DFT results

## GaSb (F-43m) with Se on 1.56% of the Sb sites (2.7×10²⁰ cm⁻³), periodic array of neutral dopants, at the undoped r2SCAN+rVV10 lattice, no spin-orbit coupling
TASK on r²SCAN geometries results
remark: not checked against measurements
number of conduction electrons per impurity atom: 1

## InN (P63mc) with Se on 2.78% of the N sites (8.9×10²⁰ cm⁻³), periodic array of neutral dopants, at the undoped r2SCAN lattice, no spin-orbit coupling
LAK on r²SCAN geometries results
remark: not checked against measurements
number of conduction electrons per impurity atom: 1